- γ-InSe in space group R3m with As on 2% of its Se sites, N(As) = 3.4×10²⁰ cm⁻³, bulk vdW solid, neutral dopant array, 3-fold In-coordinated site in the lower half of the layer (z), undoped-host lattice parameters from r2SCAN+rVV10, site point group 3m, SOC off: TASK on r2SCAN+rVV10 geometries (remark: not checked against measurements; another form is close in energy, and other methods may prefer it) scattering potential of the dopant for valence band holes (product of cell volume and r.m.s. matrix element, wave vector change 0.62 Å⁻¹, 0.27 eV from the band edge) 280 eV Å³
- (2×2)-O/Ru(0001) (0.25 ML, hcp hollow), Hf atom (bonded to 4 N, and to O of the surface) of intact adsorbed Hf(NEt2)4, 0.57 nm⁻² coverage: r2SCAN ΔSCF on r2SCAN+rVV10 geometries (remark: not checked against measurements; less sure for a transition metal in a compound) core-level Hf 4f7/2 binding-energy shift (relative to Hf bonded to 4 N in gaseous Hf(NEt2)4, after adding the adsorbate-free surface's work function) 0.40 eV, initial-state part of the Hf 4f7/2 shift (relative to Hf bonded to 4 N in gaseous Hf(NEt2)4, after adding the adsorbate-free surface's work function) 2.03 eV, final-state (screening) part of the Hf 4f7/2 shift (relative to Hf bonded to 4 N in gaseous Hf(NEt2)4, after adding the adsorbate-free surface's work function) -1.63 eV
- a 4-atom Ti cluster on bare AlN(10-10), lowest form found, unreacted with the surface: GGA-PBEsol (remark: the same calculation in r2SCAN+rVV10 missed its lab check; the intact adatom is only metastable; the flat form isn't level) energy gain per atom on clustering of isolated adatoms (positive if clustering is favorable) 0.56 eV, ΔE for detaching one adatom to infinite separation on the surface 0.81 eV
- amorphous InGaZnO<sub>4</sub> with a surface OH density of 6.9 nm⁻², band of the bend of OH bonded to Ga and In (one mode per cell) at the reacting site before the step O-H* + ZnEt2 → O-ZnEt* + C2H6, 1.2 nm² surface cell: GGA-PBEsol (remark: such values missed their lab check in r2SCAN+rVV10; one small patch, and a learned potential made the glass) harmonic frequency 795 cm⁻¹
- a 2-atom Ni cluster on Pt(111), lowest form found, unreacted with the surface: r2SCAN+rVV10 (remark: this method missed its lab check; the program warned about an electronic state) energy gain per atom on clustering of isolated adatoms (positive if clustering is favorable) -0.02 eV, ΔE for detaching one adatom to infinite separation on the surface -0.04 eV, formation energy per atom relative to the bulk metal 0.69 eV, E<sub>bind</sub> per atom, free-atom reference (positive = stable) 4.16 eV
- gaseous ZnEt2(PMe3), name: diethyl(trimethylphosphine)zinc: binary-encounter-Bethe (BEB) theory on G0W0 levels//ωB97X-D3(BJ) (remark: this method missed its lab check) peak total electron-impact ionisation cross-section 28.6 Å²
- clean (111) surface of aluminum, band of the C-C stretch of CH3 bonded to C (mixed with the wag of CH2 bonded to C and Ru; rock of CH2 bonded to C and Ru; the higher in wavenumber of 2 such; one mode per cell) at the reacting site after the step Ru(dmbd)(CO)3 → Ru(dmbd)(CO)2* + CO* (dmbd = 2,3-dimethylbutadiene), 1.1 nm² surface cell: rev-vdW-DF2 (remark: the product may have lower forms) average interatomic distance in the bonds that stretch 1.502 Å
- interstitial H near the interface of HfO2/SiO2 on Si(110), 0.6 Å into the Si from interface 1, the upper (110) face of Si against SiO2, bonded to 1 Si at charge +1, bonded to 1 Si at charge -1: HSE (remark: one site in one model; its depth differs with its charge; this method missed its lab check) +1/-1 CTL with respect to the VBM of Si 0.93 eV, (+1/-1) charge transition level below the CBM of Si 0.20 eV, (+1/-1) charge transition level above the VBM of amorphous SiO<sub>2</sub> 4.47 eV, (+1/-1) charge transition level below the CBM of amorphous SiO<sub>2</sub> 3.01 eV, (+1/-1) charge transition level above the VBM of amorphous HfO<sub>2</sub> 3.78 eV, (+1/-1) charge transition level below the CBM of amorphous HfO<sub>2</sub> 1.77 eV
- 4H polytype SiC(11-20), adsorbed H coverage 18.6 nm⁻² on the initially clean surface, removal of one surface atom as CH4(g), 1.07 nm² supercell: RPBE//r2SCAN+rVV10 (remark: not checked against measurements; a rebuilt layer, which a real surface needn't reach; an upper bound) ΔE<sub>removal</sub> at the most favorable site found, with any ligands drawn from the surface 2.24 eV
- hexagonal VSi<sub>2</sub> (P6<sub>2</sub>22, hexagonal), S at a vacancy trap on the V sublattice, 6 Si and 1 V around the sulfur atom: r2SCAN+rVV10 on rescaled r2SCAN geometries (remark: not checked against measurements) interstitial S–vacancy binding energy without zero-point correction (positive = attractive) 3.66 eV, S–vacancy binding energy (relative to interstitial S, positive for attraction, with r2SCAN ZPE correction) 3.67 eV
- bixbyite Sc<sub>2</sub>O<sub>3</sub>, argon in an interstitial position (Ar<sub>i</sub>), Δμ<sub>i</sub> = 0 for all elements, relative to the elemental phases: rev-vdW-DF2 with HSE06 band edges (remark: a lower state may be missing; not checked against measurements) E<sub>form</sub> (E<sub>F</sub> at midgap) 5.29 eV, energetically most favorable charge state, Fermi level halfway between VBM and CBM 0.00 e
- pristine TiN(100), N atom (in C9H24N3Zr; bonded to 2 C and Zr) of the adsorbed product of the step Zr(NEtMe)4 → Zr(NEtMe)3* + NEtMe*, 0.86 nm⁻² coverage: r2SCAN ΔSCF on r2SCAN+rVV10 geometries (remark: not checked against measurements; the product may have lower forms) initial-state part of the N 1s shift (relative to N bonded to 2 C and Zr in gaseous Zr(NEtMe)4, after adding the adsorbate-free surface's work function) 0.62 eV
- amorphous indium-gallium oxide (1:2 In:Ga), Ga atom (bonded to 5 O; 3.66 Å from the defect) at an O vacancy holding one H (charge -1; as H on metal; the missing O was bonded to 3 In and 1 Ga; nearest metals Ga at 1.8 Å, In at 2.2 Å, In at 2.4 Å, In at 2.7 Å and Ga at 2.8 Å): HSE06 on r2SCAN geometries (remark: such values missed their lab check; a learned potential made the glass; metals trap two of the electrons, and in HSE06 such forms are almost never as stable as charge +1; includes a lasting rearrangement of the glass; the sign means little, as η is near 1) ⁷¹Ga quadrupolar coupling constant C_Q 8.6 MHz
- Mo/o-Hf<sub>0.5</sub>Zr<sub>0.5</sub>O<sub>2</sub>/Mo stack in short circuit ((001)-oriented Pca2_1 film, (110)-oriented metal), 8 cation planes thick, ordered alloy, bcc Mo strained to fit the film, abrupt single-domain model, polarization counted from cubic fluorite, with Zr in place of all the outermost cations at its top interface, polarized away from the top interface, planes counted from the interface that the polarization points away from: r2SCAN+rVV10 (remark: not checked against measurements) out-of-plane polar offset Δz(cation–anion) at cation plane 2 0.26 Å, out-of-plane polar offset Δz(cation–anion) at cation plane 3 0.27 Å, out-of-plane polar offset Δz(cation–anion) at cation plane 4 0.28 Å, out-of-plane polar offset Δz(cation–anion) at cation plane 5 0.28 Å, out-of-plane polar offset Δz(cation–anion) at cation plane 6 0.28 Å, out-of-plane polar offset Δz(cation–anion) at cation plane 7 0.27 Å
- a-SiOC (9 at.% C, H-free, Si<sub>42</sub>C<sub>10</sub>O<sub>64</sub> supercell), reaction Si-O + HBr → Si-Br + H-O of one molecule with one Si-O bond, minimum over the sampled bonds of this type: rev-vdW-DF2 on r2SCAN+rVV10 geometries (remark: barely checked against measurements; the glass is a bond-switching model; probably about 0.2 eV too low, to judge by coupled cluster on molecules) TS energy (relative to the isolated molecule and bare glass) -0.01 eV
- Nb at the coincidence interface of Ir(111) with Ti-terminated TiN(111), one solute atom per 1.02 nm², matched at 16:13 surface cells, rotated by 13.9°, TiN strained by 0.8% and 0.8%: RPBE (remark: the same calculation in r2SCAN missed its lab check; an idealized interface, with no sites tried inside the TiN; the conductor would break within itself first) ΔW<sub>sep</sub> per solute atom (Rice-Wang), solute on the Ir fracture surface, negative for embrittlement -0.42 eV
- P_Ta substitutional defect in amorphous Ta<sub>50</sub>Si<sub>20</sub>N<sub>30</sub>, site average: r²SCAN (remark: not checked against measurements; a learned potential made the glass; some hops don't start from their lowest state; sites were chosen for an easy hop of the host's atom) jump barrier into an adjacent tantalum vacancy 0.41 eV
- unsupported r-HfO<sub>2</sub>(111) film (R3, 5 cation layers), indexed on a 5.1 × 5.1 × 5.1 Å cell, with 2 × (O replaced by 2 F) on each face per 44 Å² cell, faces named by its polarization as cut: r2SCAN on r2SCAN+rVV10 geometries (remark: not checked against measurements) relative energy of the parent bulk polymorph, referenced to bulk monoclinic P21/c 203.7 meV per cation
- the reaction RhCl(PF3)2* + Al(CH3)2* → Al(CH3)2Cl* + Rh(PF3)2* on Rh(100): r2SCAN+rVV10//rev-vdW-DF2 (remark: this method puts whole depositions too far uphill; a bond is so stretched that an adsorbate may be little more than its pieces; a ligand is bound by another atom than usual) Δ<sub>r</sub>E for separately adsorbed species -0.25 eV
- MgO (Fm-3m), Ni on Mg's site, charge -1, spin 1/2, about D2h symmetry, nucleus: O with 5 Mg at 1.98 to 2.08 Å and 1 Ni at 2.26 Å, 2.26 Å from the atom with the most spin, mean of 2 alike: HSE ¹⁷O A-tensor eigenvalue of smallest magnitude -1.89 MHz, ¹⁷O A-tensor eigenvalue of intermediate magnitude -2.10 MHz, largest-magnitude principal value of the ¹⁷O hyperfine tensor -7.55 MHz, core correction A<sub>1c</sub> to the ¹⁷O Fermi-contact hyperfine coupling 0.60 MHz
- SiO2 on 4H-SiC(1-100), interstitial C (charge +1; spin moment 1 μB; 0.9 Å into the 4H-SiC from the interface; nearest its centre are C at 0.0 Å, C at 1.5 Å and C at 1.5 Å) in a stack: PBEsol on HSE06 geometries (remark: atoms' shifts narrowly missed their lab check; one small model of the interface; includes a wider rearrangement of the stack; atoms move off their sites) change in C 1s binding energy on introducing the defect (initial-state model, single-atom value, 3rd highest among 3 kinds of site 1.5 Å from the defect centre) 0.10 eV, initial-state C 1s core-electron binding energy shift (ΔCEBE) induced by the defect on one atom lying 1.5 Å from its centre, the 2nd of 3 classes at that radius from highest to lowest value 1.43 eV, defect-induced ΔE<sub>B</sub>(C 1s) (initial state, one atom 1.5 Å from the defect center, highest of 3 distinct values there) 1.62 eV, defect-induced initial-state Si 2p core-level shift for one atom 2.5 Å from the defect center 1.18 eV, defect-induced initial-state O 1s core-level shift for one atom 2.6 Å from the defect center 0.86 eV, initial-state ΔBE(Si 2p) due to the defect (avg. of 2 atoms, 2.6 Å from defect center) 0.55 eV
- elementary step Al(CH<sub>3</sub>)<sub>3</sub>* + * → Al(CH<sub>3</sub>)<sub>2</sub>* + CH<sub>3</sub>* on Al-terminated Ni<sub>2</sub>Al<sub>3</sub>(10-11): rev-vdW-DF2 (remark: this method puts whole depositions too far uphill) Δ<sub>r</sub>E for separately adsorbed species -0.58 eV
- Ba-doped antipolar orthorhombic Pbca Hf<sub>0.5</sub>Zr<sub>0.5</sub>O<sub>2</sub> with 3.12% Ba on the cation sites and 1.56% charge-compensating O vacancies on the O sites, epitaxial constraint: polar phase (001), biaxial strain +2%, orientation of lowest energy for this phase, 1 SQS, Zr<sub>16</sub>Hf<sub>15</sub>BaO<sub>63</sub>: LDA (remark: not checked against measurements) relative energy with respect to the ferroelectric Pca2_1 film -30.7 meV per formula unit
- θ-TaN (P-6m2, hexagonal), V<sub>N</sub>-mediated C<sub>N</sub> diffusion, path: the lowest for long-range travel within one plane: r²SCAN (remark: a rival form or path lies close; not checked against measurements) lowest eigenvalue of the saddle-point elastic dipole tensor relative to the orientation-averaged ground state (positive for lattice expansion) -6.4 eV, ΔP<sub>2</sub> (ΔP<sub>1</sub> ≤ ΔP<sub>2</sub> ≤ ΔP<sub>3</sub>), principal values of the saddle-point elastic dipole minus the orientation-averaged ground-state dipole, positive = expansive 4.2 eV, largest eigenvalue of ΔP<sub>ij</sub> = P<sub>ij</sub>(saddle) − ⟨P<sub>ij</sub>(ground state)⟩ averaged over orientations (positive for lattice expansion) 16.1 eV
- orthorhombic TiSi<sub>2</sub> (Fddd, orthorhombic), randomly distributed substitutional Rh on Ti sites, defect-to-lattice-site ratio 2.9:100, corresponding to 9% of the titanium positions: GGA-PBEsol minimum interatomic distance r<sub>min</sub> for Rh-Rh pairs 3.23 Å, smallest separation between any rhodium atom and its nearest titanium neighbour 3.13 Å, smallest separation between any rhodium atom and its nearest silicon neighbour 2.46 Å, minimum interatomic distance r<sub>min</sub> for Ti-Ti pairs 3.13 Å, smallest separation between any titanium atom and its nearest silicon neighbour 2.48 Å, minimum interatomic distance r<sub>min</sub> for Si-Si pairs 2.45 Å
- protolytic elimination of CH<sub>3</sub>OH from Si(NH<sub>2</sub>)<sub>3</sub>(OCH<sub>3</sub>) + NH<sub>3</sub> to form Si(NH<sub>2</sub>)<sub>4</sub> in the gas phase: ωB97M-V//ωB97X-D3(BJ) enthalpy change from reactants to products at 298 K 48.1 kJ/mol, Gibbs free energy change for the reaction at 100 °C and 1 bar 51.6 kJ/mol, Gibbs free energy change for the reaction at 200 °C and 1 bar 51.9 kJ/mol, Gibbs free energy change for the reaction at 300 °C and 1 bar 52.0 kJ/mol, Gibbs free energy change for the reaction at 400 °C and 1 bar 52.0 kJ/mol
- reaction CoCl2* + Si* → CoCl* + SiCl* on Co/Si-terminated CoSi(100) precovered with 13.7 Si per nm², supercell area of 1.17 nm²: rev-vdW-DF2 (remark: this method puts whole depositions too far uphill; it may split as it lands; the surface itself rearranges; the layer rearranges into a higher form than its reference, and a lower one may exist) Δ<sub>r</sub>E for separately adsorbed species -0.91 eV
- amorphous indium-gallium oxide (3:1 In:Ga), O atom (bonded to 3 In and 1 Ga; 2.78 Å from the defect) at an O vacancy holding one H (charge +1; as H on metal; the missing O was bonded to 3 In; nearest metals In at 2.2 Å, In at 2.5 Å, In at 2.6 Å, In at 2.8 Å and Ga at 3.0 Å): LAK on r2SCAN geometries (remark: such values missed their lab check; a learned potential made the glass) ¹⁷O quadrupole coupling constant (C_Q) 2.40 MHz
- hydroxyl-terminated wurtzite ZnO(0001) with bridging OH at a surface density of 5.6 nm⁻², surface O atom (bonded to H and Zn, and to C of the adsorbate; donating an H bond to O; 0.7 Å above the adsorbate-free surface's top heavy atom) beside intact adsorbed C2H4, 0.92 nm⁻² coverage: r2SCAN+rVV10 (remark: the slab has an unscreened polarization field; a bond of the surface opens) O–H bond length 1.04 Å, O–Zn bond length 2.03 Å, surface–adsorbate O–C bond length 1.45 Å, H···acceptor distance of the hydrogen bond donated to O 1.51 Å
- HfN (Fm-3m), Mg on Hf's site, rich limits set by the pure elements or spontaneous vacancies, ignoring other compounds: RPBE on r2SCAN geometries (remark: not checked against measurements) defect formation energy of dissolved Mg, Hf-rich chemical potentials, bulk Mg reference 0.27 eV, defect formation energy of dissolved Mg, N-rich chemical potentials, bulk Mg reference -0.50 eV
- HO<sub>2</sub>⁻-mediated oxidation of the Si-Si bond of SiF<sub>3</sub>-Si(SiH<sub>3</sub>)<sub>2</sub>GeH<sub>3</sub> (cluster model for SiGe) in water, extra explicit H2O: 3, etchant: 1 mol/L, reaction type: multistep oxidation: ωB97M-V/SMD//B3LYP-D4 (remark: this method missed its lab check) relative Gibbs energy of the pre-reactive complex (25 °C, separated reactants as zero) 14.3 kJ/mol, G<sub>rel</sub> of the intermediate (adduct, 25 °C, separated reactants as reference) -57.9 kJ/mol, free energy of the second transition state (Si–O bond forming, Si–Si and O–O bonds breaking, hydrogen transfer) with respect to the isolated reactants at 25 °C -20.5 kJ/mol, Gibbs energy ΔG of the post-reactive complex relative to the reactants at infinite separation (25 °C) -576.9 kJ/mol
- B substituting for Si at the Σ5 (310)[001] symmetric tilt grain boundary in diamond-cubic Si, substituting on the most open Si site, charge -1, one solute atom per 0.94 nm²: r²SCAN (remark: not checked against measurements; no finite-size charge correction) ΔE<sub>seg</sub> (bulk Si substitutional reference, negative = exothermic segregation) 0.22 eV